Relaxed structures from a DFT study of these cases:
- an O vacancy with added NH near the interface of amorphous La2O3 on amorphous SiO2
- an O vacancy near the interface of amorphous La2O3 on amorphous SiO2

They can include metastable forms and reference structures, such as a clean host or a free molecule. Learned potentials proposed many of the starting structures, and made any amorphous part.

A periodic cell (HLa36NO123Si35, charge +4), relaxed in r2SCAN:
196
Lattice="11 0 0 0 11 0 0 0 26.0342" pbc="T T T"
O 4.737 5.817 0.271
O 0.945 8.185 0.327
O 5.829 8.174 0.256
La 1.391 0.85 0.363
O 7.465 10.912 0.578
La 8.792 2.982 0.732
O 2.813 3.348 0.7
O 10.022 0.464 0.808
La 10.367 6.412 0.808
O 0.225 3.368 0.933
O 3.071 10.439 1.039
La 2.825 7.138 1.342
O 6.078 3.219 1.489
O 8.775 4.948 2.193
La 7.338 9.009 2.341
O 5.433 10.637 2.401
O 0.984 6.095 2.515
La 6.353 5.307 2.634
O 9.571 8.275 2.553
O 8.656 2.044 2.907
O 1.405 0.97 2.967
La 2.37 3.974 3.051
O 4.004 5.649 3.163
La 10.179 0.083 3.27
La 6.472 1.564 3.294
O 2.727 8.364 3.35
La 3.239 10.588 3.357
O 6.411 7.489 3.869
La 0.138 7.486 4.193
La 9.449 4.013 4.28
O 8.034 10.295 4.304
O 6.864 3.926 4.425
O 3.573 2.652 4.591
O 0.913 4.097 4.935
La 4.136 7.279 4.926
O 10.32 1.738 5.025
O 0.156 9.714 5.061
O 9.381 6.18 5.54
La 1.546 1.772 5.581
O 6.223 1.275 5.703
La 7.739 8.323 5.868
O 3.07 10.697 5.956
La 5.287 3.49 6.091
O 1.745 7.41 6.097
La 8.539 0.947 6.255
O 4.022 5.517 6.483
O 5.569 8.206 6.697
La 1.692 5.214 6.914
La 1.381 9.518 6.944
La 5.156 10.693 7.295
O 8.812 3.007 7.521
O 7.531 10.373 7.58
O 1.821 2.797 7.709
O 10.777 0.221 7.925
La 8.856 5.596 7.887
O 8.749 7.868 8.021
O 6.373 4.855 8.11
O 5.098 1.946 8.303
O 0.05 5.14 8.641
La 4.923 6.637 8.56
O 3.42 9.179 8.682
La 10.709 2.529 8.956
La 7.143 2.864 9.233
O 2.976 5.309 9.15
La 9.276 9.839 9.182
La 3.369 3.009 9.438
O 4.641 9.243 9.528
O 8.956 1.333 10.073
O 8.576 4.508 10.156
La 1.15 5.786 10.591
O 0.176 8.758 10.602
O 1.321 3.22 10.732
O 6.049 6.715 11.011
La 2.396 9.465 10.957
O 2.92 7.31 11.413
O 8.296 9.802 11.406
O 3.32 0.75 11.541
H 5.27 0.522 11.56
O 6.391 2.328 11.626
La 6.23 8.784 11.622
O 4.066 3.776 11.709
N 4.514 0.085 12.1
La 8.05 5.379 12.108
La 8.552 1.193 12.256
Si 5.375 3.221 12.518
O 10.54 6.248 12.675
La 10.124 8.756 12.737
La 2.007 2.627 12.814
La 4.183 6.108 12.852
O 0.079 1.444 13.083
O 6.046 4.538 13.139
O 1.799 5.021 13.143
O 1.414 9.678 13.148
O 8.85 3.389 13.217
O 8.02 7.641 13.272
O 4.638 2.278 13.692
Si 4.64 0.653 13.79
O 5.564 7.862 13.81
Si 0.472 5.64 13.868
O 9.481 10.704 14.001
O 3.232 0.241 14.434
O 6.024 0.145 14.451
Si 10.575 0.783 14.5
Si 7.013 7.771 14.558
Si 1.97 10.187 14.568
Si 9.396 3.502 14.733
O 10.704 4.497 14.727
O 0.916 6.868 14.873
O 0.815 0.078 15.304
O 9.876 2.044 15.285
O 3.473 6.338 15.38
O 2.521 8.897 15.373
O 7.342 9.12 15.396
O 8.193 4.092 15.641
O 7.268 6.544 15.576
Si 2.195 7.362 15.749
Si 6.649 10.49 15.865
O 5.56 4.714 16.138
Si 7.147 5.12 16.334
O 7.708 0.457 16.601
Si 4.165 5.381 16.589
O 5.389 10.23 16.832
O 3.019 4.289 16.901
O 2.041 7.306 17.349
O 0.916 2.876 17.699
O 4.426 6.382 17.826
O 7.533 5.169 17.913
Si 8.211 1.163 17.986
O 9.821 1.343 18.044
O 7.489 2.602 18.158
Si 2.323 3.52 18.158
Si 3.296 7.415 18.401
Si 5.152 9.871 18.402
O 3.88 8.897 18.477
O 3.382 2.384 18.59
Si 10.689 2.543 18.715
O 9.7 3.828 18.864
Si 8.08 3.953 18.853
O 6.496 9.15 18.996
O 4.81 0.23 19.204
O 7.816 0.321 19.294
O 1.934 4.53 19.37
Si 3.743 1.308 19.742
O 2.835 6.935 19.841
Si 7.578 9.89 19.97
O 2.403 0.539 20.215
O 0.31 2.155 20.168
O 9.023 9.193 20.236
O 7.57 4.087 20.385
Si 2.494 5.513 20.522
Si 1.069 0.999 21.024
O 4.392 2.156 20.974
O 3.852 4.816 21.051
O 0.022 10.789 21.145
O 0.356 8.2 21.196
Si 10.257 9.386 21.298
O 6.788 10.096 21.367
O 1.49 5.905 21.744
Si 4.396 3.524 21.827
Si 7.439 3.823 21.965
Si 1.353 7.461 22.24
O 2.898 8.037 22.281
O 8.016 2.369 22.444
O 5.866 3.841 22.399
O 1.618 1.541 22.46
O 8.139 5.01 22.805
O 9.583 9.361 22.764
Si 6.341 10.028 22.881
O 3.492 3.332 23.174
O 4.799 9.619 23.19
Si 3.89 8.299 23.505
O 6.455 0.486 23.596
Si 2.45 2.165 23.694
O 7.207 8.946 23.716
Si 7.611 1.634 23.838
O 0.829 7.75 23.75
O 4.88 7.094 23.942
Si 8.791 8.674 23.957
O 9.049 7.099 24.136
Si 8.345 5.636 24.272
O 8.881 0.882 24.541
O 1.339 2.937 24.637
O 3.363 1.288 24.715
O 0.966 10.322 24.737
O 7.039 2.678 24.91
O 3.044 8.637 24.869
Si 1.34 8.802 24.923
O 6.911 5.9 25.045
O 9.262 4.819 25.282
Si 5.616 6.841 25.39
O 9.187 9.328 25.39
La 4.94 3.555 25.543
O 1.466 5.483 25.849
Si 8.894 10.871 25.852
Si 1.424 3.901 25.997
La 4.959 10.509 25.977

A periodic cell (HLa36NO123Si35, charge +3, net moment 1 μB), relaxed in r2SCAN:
196
Lattice="11 0 0 0 11 0 0 0 26.0342" pbc="T T T"
O 4.741 5.807 0.269
O 0.948 8.188 0.344
O 5.828 8.168 0.263
La 1.388 0.861 0.378
O 7.464 10.902 0.584
La 8.787 2.99 0.747
O 2.805 3.351 0.713
O 10.022 0.466 0.811
La 10.355 6.421 0.835
O 0.219 3.367 0.935
O 3.064 10.454 1.05
La 2.823 7.113 1.364
O 6.067 3.202 1.497
O 8.761 4.944 2.195
La 7.336 8.993 2.356
O 5.42 10.627 2.413
O 0.973 6.089 2.527
O 9.562 8.239 2.533
La 6.343 5.295 2.655
O 1.399 0.981 2.948
O 8.653 2.045 2.895
La 2.357 3.947 3.081
O 3.989 5.639 3.159
La 10.17 0.09 3.276
La 6.483 1.542 3.327
O 2.73 8.364 3.348
La 3.218 10.593 3.379
O 6.403 7.477 3.862
La 0.131 7.483 4.209
La 9.437 4.013 4.303
O 8.034 10.297 4.29
O 6.856 3.914 4.427
O 3.546 2.633 4.618
O 0.89 4.084 4.936
La 4.131 7.278 4.939
O 10.298 1.735 5.006
O 0.175 9.719 5.038
O 9.377 6.179 5.522
La 1.506 1.761 5.627
O 6.233 1.266 5.702
La 7.725 8.348 5.891
O 3.046 10.697 5.966
La 5.275 3.485 6.111
O 1.736 7.414 6.092
La 8.567 0.953 6.307
O 4.016 5.511 6.456
O 5.563 8.221 6.678
La 1.689 5.208 6.926
La 1.366 9.51 6.96
La 5.147 10.69 7.3
O 8.807 3.04 7.49
O 7.512 10.363 7.58
O 1.739 2.803 7.714
O 10.723 0.235 7.85
La 8.841 5.62 7.881
O 8.793 7.9 7.992
O 6.38 4.877 8.091
O 5.079 1.977 8.252
O 0.028 5.194 8.609
La 4.885 6.626 8.597
O 3.415 9.127 8.649
La 10.661 2.622 9.02
O 2.966 5.315 9.113
La 7.115 2.883 9.217
La 9.305 9.857 9.189
La 3.305 2.92 9.455
O 4.644 9.245 9.476
O 8.918 1.336 10.061
O 8.607 4.487 10.135
La 1.175 5.853 10.573
O 0.197 8.808 10.576
O 1.207 3.419 10.719
La 2.463 9.582 10.945
O 2.817 1.044 11.041
O 6.082 6.665 10.971
O 2.983 7.345 11.386
O 8.338 9.792 11.405
H 5.041 0.428 11.45
O 6.408 2.382 11.552
La 6.27 8.75 11.619
O 4.064 3.802 11.656
La 8.044 5.348 12.098
N 4.72 10.786 12.177
La 8.494 1.158 12.251
Si 5.362 3.217 12.462
La 1.981 2.575 12.704
O 10.559 6.255 12.661
La 10.166 8.76 12.713
La 4.165 6.102 12.837
O 0.009 1.446 13.033
O 6.025 4.516 13.137
O 1.821 5.026 13.148
O 1.445 9.686 13.132
O 8.813 3.364 13.223
O 8.05 7.624 13.274
O 4.631 2.196 13.555
Si 4.705 0.569 13.721
O 5.591 7.822 13.809
Si 0.484 5.63 13.852
O 9.487 10.681 14.015
O 3.301 0.192 14.425
O 6.071 0.226 14.538
Si 10.574 0.785 14.468
Si 2.005 10.196 14.548
Si 7.038 7.757 14.556
Si 9.393 3.487 14.723
O 10.689 4.494 14.7
O 0.913 6.85 14.885
O 0.855 0.126 15.251
O 9.886 2.036 15.283
O 3.476 6.347 15.392
O 2.494 8.898 15.385
O 7.341 9.112 15.396
O 7.302 6.54 15.59
O 8.201 4.076 15.656
Si 2.187 7.361 15.752
Si 6.672 10.488 15.889
O 5.571 4.724 16.149
Si 7.163 5.115 16.337
Si 4.176 5.395 16.591
O 7.753 0.409 16.658
O 3.037 4.3 16.924
O 5.415 10.214 16.861
O 2.045 7.309 17.358
O 0.932 2.88 17.718
O 4.437 6.395 17.833
O 7.544 5.158 17.921
Si 8.239 1.147 18.02
O 9.848 1.336 18.079
O 7.512 2.587 18.175
Si 2.341 3.524 18.17
Si 3.301 7.42 18.406
Si 5.165 9.867 18.423
O 3.887 8.9 18.506
O 3.396 2.383 18.601
Si 10.708 2.546 18.735
O 9.714 3.828 18.883
Si 8.093 3.945 18.86
O 6.508 9.151 19.029
O 4.825 0.229 19.227
O 7.841 0.327 19.343
O 1.948 4.525 19.39
Si 3.756 1.309 19.754
O 2.838 6.937 19.847
Si 7.59 9.891 19.998
O 2.415 0.54 20.228
O 0.328 2.164 20.192
O 9.033 9.185 20.258
O 7.579 4.081 20.392
Si 2.506 5.518 20.534
Si 1.083 1 21.04
O 4.399 2.161 20.985
O 3.869 4.826 21.061
O 0.364 8.2 21.215
O 0.035 10.789 21.154
Si 10.268 9.387 21.316
O 6.799 10.094 21.394
Si 4.404 3.531 21.837
O 1.503 5.907 21.757
Si 7.447 3.821 21.972
Si 1.362 7.461 22.259
O 2.905 8.041 22.294
O 5.875 3.842 22.407
O 1.629 1.536 22.477
O 8.022 2.365 22.452
O 8.15 5.009 22.809
O 9.591 9.373 22.78
Si 6.342 10.035 22.904
O 3.493 3.342 23.177
O 4.801 9.621 23.204
Si 3.896 8.301 23.522
O 6.448 0.497 23.608
Si 2.457 2.175 23.708
O 7.213 8.957 23.738
Si 7.612 1.636 23.849
O 0.838 7.749 23.767
O 4.886 7.095 23.947
Si 8.798 8.678 23.969
O 9.053 7.103 24.123
Si 8.353 5.639 24.276
O 8.878 0.87 24.544
O 1.342 2.948 24.643
O 3.373 1.306 24.729
O 0.976 10.321 24.745
O 7.048 2.687 24.916
O 3.051 8.635 24.885
Si 1.347 8.802 24.944
O 6.921 5.909 25.046
O 9.271 4.826 25.286
Si 5.619 6.836 25.397
O 9.197 9.324 25.404
La 4.937 3.538 25.572
O 1.463 5.488 25.856
Si 8.893 10.867 25.862
Si 1.42 3.907 26.008
La 4.959 10.504 26.013

A periodic cell (HLa36NO123Si35, charge +4), relaxed in r2SCAN:
196
Lattice="11 0 0 0 11 0 0 0 26.0342" pbc="T T T"
O 4.74 5.817 0.262
O 0.949 8.199 0.329
O 5.832 8.172 0.261
La 1.397 0.864 0.354
O 7.473 10.92 0.579
La 8.805 2.993 0.73
O 2.821 3.361 0.687
O 10.028 0.483 0.801
La 10.37 6.425 0.799
O 0.235 3.383 0.929
O 3.073 10.45 1.028
La 2.834 7.144 1.331
O 6.084 3.226 1.476
O 8.782 4.946 2.191
La 7.342 9.009 2.339
O 5.434 10.637 2.387
O 0.992 6.105 2.505
O 9.569 8.256 2.528
La 6.357 5.314 2.622
O 8.655 2.043 2.91
O 1.403 0.98 2.953
La 2.367 3.983 3.032
O 4.01 5.652 3.149
La 10.184 0.09 3.261
La 6.459 1.578 3.261
O 2.745 8.369 3.337
La 3.244 10.592 3.345
O 6.414 7.486 3.865
La 0.131 7.484 4.179
La 9.444 4.013 4.282
O 8.048 10.272 4.305
O 6.865 3.929 4.413
O 3.579 2.65 4.553
O 0.908 4.098 4.915
La 4.131 7.271 4.915
O 10.32 1.727 5.033
O 0.18 9.718 5.027
La 1.556 1.777 5.549
O 9.382 6.184 5.54
O 6.208 1.263 5.661
La 7.73 8.31 5.867
O 3.084 10.705 5.931
La 5.279 3.489 6.072
O 1.742 7.406 6.072
La 8.498 0.951 6.217
O 4.003 5.504 6.472
O 5.558 8.201 6.688
La 1.669 5.218 6.901
La 1.397 9.521 6.909
La 5.148 10.693 7.281
O 8.801 2.997 7.509
O 7.525 10.381 7.566
O 1.827 2.803 7.669
La 8.838 5.584 7.893
O 10.835 0.18 7.962
O 8.709 7.856 8.036
O 6.352 4.846 8.101
O 5.099 1.956 8.245
La 4.908 6.631 8.548
O 0.032 5.11 8.634
O 3.402 9.176 8.644
La 10.718 2.489 8.917
O 2.951 5.314 9.14
La 7.136 2.85 9.226
La 9.274 9.836 9.175
La 3.381 3.032 9.384
O 4.608 9.221 9.511
O 8.96 1.328 10.054
O 8.545 4.531 10.153
La 1.107 5.726 10.601
O 0.102 8.744 10.616
O 1.337 3.146 10.691
La 2.289 9.427 10.874
O 5.97 6.717 11.014
O 2.82 7.301 11.403
O 8.327 9.803 11.405
O 3.391 0.555 11.645
O 6.429 2.365 11.6
La 6.251 8.828 11.552
O 4.055 3.742 11.663
La 8.015 5.367 12.114
La 8.527 1.202 12.241
N 4.43 10.79 12.356
Si 5.367 3.202 12.477
O 10.524 6.235 12.677
H 3.94 9.959 12.743
La 2.028 2.565 12.782
La 4.178 6.122 12.797
La 10.108 8.757 12.772
O 0.075 1.464 13.127
O 5.996 4.529 13.132
O 1.772 4.969 13.128
O 1.459 9.752 13.148
O 8.852 3.395 13.213
O 7.995 7.644 13.258
O 4.63 2.235 13.623
O 5.532 7.929 13.756
Si 4.612 0.646 13.914
Si 0.464 5.621 13.863
O 9.439 10.725 13.991
Si 10.533 0.792 14.523
Si 6.969 7.792 14.528
O 6.005 0.209 14.585
O 3.178 0.348 14.611
Si 1.946 10.231 14.609
Si 9.38 3.513 14.736
O 10.682 4.512 14.753
O 0.931 6.869 14.84
O 0.733 0.039 15.343
O 9.832 2.052 15.307
O 3.479 6.347 15.365
O 2.521 8.912 15.358
O 7.323 9.121 15.387
O 7.183 6.55 15.543
O 8.161 4.115 15.617
Si 2.2 7.373 15.726
Si 6.653 10.477 15.928
O 5.534 4.693 16.152
Si 7.114 5.129 16.321
Si 4.146 5.387 16.583
O 7.736 0.409 16.667
O 2.991 4.306 16.902
O 5.395 10.194 16.885
O 2.037 7.324 17.327
O 0.916 2.865 17.714
O 4.41 6.389 17.821
O 7.524 5.176 17.896
Si 8.218 1.159 18.03
O 9.826 1.339 18.086
O 7.495 2.603 18.16
Si 2.323 3.515 18.16
Si 3.277 7.418 18.398
O 3.869 8.892 18.524
Si 5.147 9.857 18.453
O 3.398 2.385 18.572
Si 10.687 2.554 18.734
Si 8.076 3.965 18.842
O 9.698 3.844 18.856
O 6.497 9.146 19.043
O 4.809 0.227 19.239
O 7.809 0.339 19.346
O 1.935 4.505 19.39
Si 3.742 1.32 19.741
O 2.791 6.929 19.827
Si 7.585 9.896 20
O 2.391 0.564 20.206
O 0.297 2.179 20.196
O 9.031 9.198 20.245
O 7.568 4.099 20.376
Si 2.483 5.511 20.527
Si 1.065 1.014 21.031
O 4.383 2.179 20.969
O 3.858 4.843 21.055
O 0.361 8.208 21.203
O 0.026 10.799 21.154
Si 10.264 9.394 21.307
O 6.802 10.096 21.4
Si 4.396 3.545 21.824
O 1.486 5.905 21.754
Si 7.441 3.831 21.957
Si 1.356 7.463 22.244
O 2.905 8.034 22.282
O 8.013 2.374 22.436
O 5.869 3.852 22.397
O 1.625 1.546 22.465
O 8.145 5.016 22.799
O 9.581 9.37 22.77
Si 6.342 10.039 22.905
O 3.492 3.352 23.17
O 4.8 9.626 23.203
Si 3.895 8.299 23.507
O 6.448 0.502 23.61
Si 2.457 2.18 23.692
O 7.208 8.964 23.75
Si 7.616 1.644 23.836
O 0.833 7.755 23.754
O 4.89 7.099 23.939
Si 8.796 8.683 23.967
O 9.049 7.107 24.134
Si 8.35 5.64 24.268
O 8.883 0.882 24.532
O 1.341 2.949 24.631
O 3.374 1.308 24.712
O 0.978 10.33 24.731
O 7.058 2.696 24.907
O 3.048 8.634 24.872
Si 1.345 8.81 24.924
O 6.918 5.902 25.045
O 9.272 4.824 25.276
Si 5.623 6.842 25.388
O 9.203 9.335 25.398
La 4.948 3.56 25.526
O 1.473 5.496 25.839
Si 8.9 10.88 25.85
Si 1.431 3.915 25.988
La 4.964 10.511 25.974

A periodic cell (HLa36NO123Si35, charge +4), relaxed in r2SCAN:
196
Lattice="11 0 0 0 11 0 0 0 26.0342" pbc="T T T"
O 5.927 8.195 0.226
La 1.338 0.8 0.34
O 4.792 5.844 0.332
O 0.953 8.079 0.423
O 7.409 0.017 0.601
La 8.739 2.949 0.649
O 2.859 3.281 0.59
La 10.441 6.195 0.621
O 9.988 0.407 0.83
O 0.215 3.404 0.888
O 3.038 10.488 1.078
O 6.089 3.235 1.42
La 2.811 6.908 1.463
O 8.816 5.05 2.022
La 7.248 9.089 2.343
O 5.403 10.576 2.429
O 0.821 5.958 2.559
La 6.468 5.294 2.693
O 8.743 2.17 2.796
O 1.466 1.146 2.907
La 2.793 3.523 2.987
La 6.465 1.609 3.181
O 4.1 5.517 3.246
O 9.427 8.765 3.238
La 10.13 0.172 3.332
O 2.717 8.267 3.328
La 3.184 10.616 3.412
O 6.464 7.516 3.827
La 10.154 4.061 3.88
O 4.145 2.078 4.165
La 0.349 7.663 4.16
O 6.75 3.822 4.444
O 7.8 10.791 4.403
O 1.482 3.754 4.851
O 10.329 1.888 5.037
La 4.25 7.329 4.968
O 0.631 10.045 4.972
O 10.277 5.727 5.501
La 1.477 1.552 5.729
La 7.854 8.674 5.815
La 5.084 3.542 5.965
O 1.855 7.465 6.047
O 3.265 10.659 6.123
La 8.451 1.304 6.299
O 4.051 5.611 6.433
O 5.742 8.254 6.722
La 1.673 5.22 6.792
O 6.224 1.774 6.882
La 1.514 9.465 7.039
O 9.314 8.046 7.543
O 7.713 10.394 7.454
La 5.235 10.562 7.521
O 2.017 2.831 7.632
O 8.961 3.196 7.622
La 9.14 5.66 7.721
O 10.995 0.36 7.844
O 5.413 4.244 8.461
O 0.082 5.115 8.622
O 3.43 8.987 8.699
La 4.797 6.582 8.751
La 10.855 2.55 8.976
O 2.856 5.454 9.081
La 9.43 9.917 9.108
La 7.119 2.846 9.158
O 5.124 1.177 9.371
La 3.507 3.127 9.433
O 4.643 9.106 9.536
O 8.23 4.905 9.848
O 9.069 1.391 10.027
H 4.992 0.811 10.265
O 0.184 8.852 10.53
La 1.175 5.819 10.64
O 1.418 3.289 10.688
La 2.457 9.516 11.019
O 5.929 6.793 11.053
O 8.322 9.819 11.281
O 2.885 7.295 11.42
O 3.348 0.722 11.576
O 6.548 2.6 11.576
O 4.082 3.826 11.722
La 6.188 8.929 11.703
La 7.924 5.428 11.991
N 4.52 10.891 12.083
La 8.517 1.225 12.197
Si 5.416 3.275 12.51
O 10.542 6.292 12.64
La 10.113 8.787 12.676
La 2.092 2.595 12.787
La 4.17 6.155 12.915
O 0.098 1.487 13.006
O 8.871 3.468 13.107
O 6.006 4.607 13.203
O 1.76 5.008 13.168
O 8.011 7.655 13.235
O 1.405 9.695 13.151
O 4.732 2.205 13.582
Si 4.641 0.561 13.667
Si 0.437 5.671 13.862
O 5.569 7.871 13.856
O 9.474 10.748 13.908
O 5.997 0.053 14.425
O 3.215 0.32 14.435
Si 10.57 0.828 14.414
Si 9.351 3.547 14.65
Si 7.038 7.757 14.552
Si 1.97 10.246 14.558
O 10.61 4.592 14.746
O 0.899 6.909 14.86
O 9.839 2.08 15.18
O 0.785 0.134 15.259
O 3.436 6.388 15.413
O 2.487 8.954 15.395
O 7.39 9.092 15.401
O 8.1 4.029 15.566
O 7.3 6.519 15.554
Si 2.154 7.417 15.758
Si 6.62 10.437 15.834
O 5.51 4.751 16.131
Si 7.115 5.092 16.286
O 7.658 0.425 16.579
Si 4.121 5.411 16.602
O 5.376 10.128 16.815
O 2.98 4.31 16.908
O 1.995 7.347 17.363
O 0.887 2.871 17.678
Si 8.189 1.116 17.949
O 7.516 5.116 17.865
O 4.372 6.384 17.864
O 9.798 1.32 17.972
O 7.452 2.544 18.146
Si 2.289 3.514 18.145
Si 3.239 7.418 18.428
Si 5.135 9.833 18.391
O 3.846 8.889 18.541
O 3.35 2.374 18.567
Si 10.656 2.504 18.675
Si 8.041 3.904 18.814
O 9.66 3.778 18.866
O 6.472 9.115 19.01
O 4.812 0.227 19.153
O 7.855 0.261 19.271
O 1.895 4.494 19.385
Si 3.726 1.282 19.695
O 2.76 6.915 19.862
Si 7.554 9.858 19.974
O 0.275 2.083 20.124
O 2.393 0.495 20.17
O 7.499 4.044 20.34
O 8.971 9.133 20.323
Si 2.451 5.482 20.532
O 4.362 2.121 20.945
Si 1.051 0.939 20.974
O 3.814 4.787 21.064
O 0.02 10.717 21.125
O 0.298 8.129 21.296
O 6.727 10.116 21.349
Si 10.227 9.342 21.352
Si 4.36 3.479 21.807
O 1.466 5.845 21.783
Si 7.396 3.795 21.917
Si 1.318 7.386 22.311
O 2.854 7.989 22.341
O 1.591 1.484 22.416
O 7.995 2.35 22.416
O 5.83 3.796 22.394
O 8.081 5.023 22.719
O 9.594 9.376 22.844
Si 6.302 9.994 22.863
O 3.476 3.256 23.17
O 4.765 9.584 23.213
Si 3.863 8.262 23.546
O 6.448 0.44 23.599
O 7.176 8.881 23.648
Si 2.427 2.078 23.658
Si 7.591 1.603 23.802
O 0.826 7.629 23.847
O 4.862 7.064 23.981
Si 8.746 8.656 23.979
Si 8.313 5.605 24.197
O 9.021 7.078 24.152
O 8.86 0.878 24.552
O 1.311 2.85 24.608
O 3.305 1.16 24.663
O 0.896 10.197 24.808
O 7.006 2.662 24.853
O 3.039 8.601 24.928
O 6.89 5.841 25.005
Si 1.335 8.699 25.011
O 9.262 4.726 25.124
La 4.989 3.64 25.439
Si 5.649 6.85 25.409
O 9.046 9.306 25.445
O 1.537 5.409 25.774
Si 1.453 3.827 25.945
Si 8.834 10.875 25.873
La 4.872 10.504 25.96

A periodic cell (HLa36NO123Si35, charge +3, net moment 1 μB), relaxed in r2SCAN:
196
Lattice="11 0 0 0 11 0 0 0 26.0342" pbc="T T T"
O 5.832 8.163 0.229
O 4.793 5.78 0.301
La 1.37 0.872 0.379
O 0.961 8.164 0.375
O 7.466 10.911 0.595
La 8.781 2.983 0.738
O 2.808 3.36 0.728
O 10.026 0.449 0.814
La 10.358 6.395 0.825
O 0.229 3.374 0.928
O 3.039 10.504 1.07
La 2.83 7.043 1.385
O 6.074 3.119 1.481
O 8.728 4.915 2.209
La 7.314 8.916 2.221
O 5.406 10.566 2.381
O 0.968 6.043 2.523
O 9.529 8.18 2.513
La 6.283 5.194 2.66
O 8.693 2.033 2.866
O 1.375 0.996 3.001
La 2.24 3.867 3.102
O 3.934 5.539 3.193
La 10.15 0.038 3.274
La 6.563 1.4 3.317
O 2.784 8.348 3.338
La 3.214 10.586 3.4
O 6.371 7.426 3.782
La 0.081 7.41 4.204
O 7.986 10.297 4.163
La 9.347 3.955 4.325
O 6.825 3.793 4.418
O 3.42 2.624 4.728
O 0.762 4.062 4.949
La 4.119 7.219 4.944
O 10.173 1.674 5.047
O 0.063 9.627 5.025
O 9.246 6.266 5.538
O 6.246 1.142 5.718
La 1.39 1.706 5.724
La 7.673 8.346 5.687
O 1.749 7.334 6.014
O 2.952 10.704 5.986
La 5.214 3.3 6.076
La 8.553 0.942 6.4
O 5.505 8.374 6.5
O 4.133 5.436 6.565
La 1.69 5.172 6.936
La 1.334 9.423 6.959
O 8.696 3.143 7.431
La 5.025 10.516 7.4
O 7.66 10.116 7.53
O 1.626 2.841 7.742
O 10.715 0.341 7.823
La 8.762 5.675 7.843
O 8.559 8.036 8.034
O 6.158 4.989 8.058
O 5.064 1.964 8.243
O 10.942 5.307 8.506
O 3.139 9.101 8.481
La 4.64 6.843 8.921
La 10.588 2.744 9.099
O 2.844 5.351 9.079
La 7.041 2.884 9.226
La 9.461 9.969 9.282
La 3.248 2.912 9.454
O 5.03 9.296 9.636
O 8.759 1.347 10.012
O 8.532 4.569 10.003
O 0.277 8.827 10.449
La 1.135 5.963 10.544
O 1.104 3.561 10.684
La 2.538 9.696 10.78
O 2.694 1.125 10.884
O 6.004 6.576 10.947
O 3.081 7.369 11.126
H 5.168 0.396 11.412
O 8.547 9.803 11.433
O 6.511 2.768 11.537
O 4.029 3.876 11.619
La 6.423 8.774 11.562
La 7.941 5.295 12.081
N 5.634 0.002 12.229
La 8.276 1.093 12.305
Si 5.324 3.359 12.467
La 1.966 2.542 12.591
O 10.589 6.302 12.621
La 10.243 8.769 12.742
La 4.136 6.208 12.805
O 10.93 1.481 12.853
O 1.544 9.636 13.002
O 1.843 5.077 13.109
O 8.772 3.358 13.208
O 5.908 4.651 13.234
O 8.101 7.588 13.265
O 4.665 2.24 13.484
Si 4.984 0.629 13.652
Si 0.507 5.667 13.815
O 5.629 7.838 13.759
O 9.582 10.679 14.032
O 3.529 0.056 14.112
Si 10.648 0.847 14.332
Si 2.153 10.225 14.37
Si 7.064 7.773 14.525
O 10.682 4.543 14.645
O 6.181 0.472 14.747
Si 9.408 3.511 14.685
O 0.939 6.894 14.853
O 1.072 0.308 14.977
O 9.972 2.069 15.211
O 2.505 8.961 15.328
O 7.349 9.168 15.307
O 3.496 6.404 15.392
O 8.227 4.103 15.638
O 7.317 6.586 15.605
Si 2.208 7.427 15.727
Si 6.731 10.512 15.945
O 5.595 4.764 16.174
Si 7.191 5.145 16.329
Si 4.195 5.444 16.585
O 7.853 0.302 16.793
O 3.054 4.348 16.92
O 5.455 10.171 16.875
O 2.066 7.405 17.336
O 0.969 2.897 17.726
O 4.439 6.439 17.836
O 7.586 5.162 17.914
Si 8.306 1.136 18.096
O 9.912 1.338 18.126
O 7.572 2.579 18.172
Si 2.378 3.549 18.159
Si 3.306 7.465 18.407
Si 5.204 9.882 18.442
O 3.438 2.406 18.578
O 3.919 8.929 18.57
Si 10.757 2.569 18.756
O 9.755 3.845 18.896
Si 8.132 3.949 18.851
O 6.561 9.192 19.045
O 4.873 0.264 19.221
O 1.984 4.528 19.398
O 7.906 0.381 19.461
Si 3.791 1.337 19.735
O 2.815 6.96 19.836
Si 7.62 9.918 20.041
O 2.452 0.562 20.213
O 0.375 2.193 20.218
O 9.052 9.192 20.301
O 7.603 4.076 20.382
Si 2.521 5.539 20.533
Si 1.123 1.008 21.038
O 4.415 2.198 20.972
O 3.891 4.869 21.079
O 0.377 8.206 21.244
O 0.074 10.798 21.157
Si 10.295 9.405 21.342
O 6.791 10.083 21.421
Si 4.424 3.56 21.833
O 1.517 5.91 21.764
Si 7.469 3.814 21.96
Si 1.374 7.458 22.279
O 2.914 8.045 22.316
O 8.026 2.351 22.444
O 5.899 3.858 22.402
O 1.67 1.518 22.485
O 8.187 4.995 22.797
O 9.627 9.399 22.814
Si 6.352 10.017 22.931
O 3.518 3.349 23.177
O 4.816 9.601 23.254
Si 3.9 8.282 23.548
O 6.458 0.481 23.634
Si 2.485 2.179 23.707
O 7.234 8.929 23.738
Si 7.621 1.629 23.845
O 0.857 7.735 23.793
O 4.866 7.051 23.959
Si 8.82 8.672 23.975
O 9.087 7.096 24.117
Si 8.377 5.633 24.26
O 8.886 0.866 24.549
O 1.364 2.946 24.64
O 3.399 1.317 24.739
O 0.985 10.303 24.776
O 7.062 2.691 24.901
O 3.064 8.625 24.918
O 6.944 5.91 25.022
Si 1.359 8.784 24.976
O 9.285 4.819 25.28
Si 5.634 6.811 25.392
O 9.182 9.311 25.425
La 4.944 3.5 25.571
O 1.475 5.487 25.839
Si 8.893 10.864 25.866
Si 1.435 3.909 26.003
La 4.917 10.51 26.01
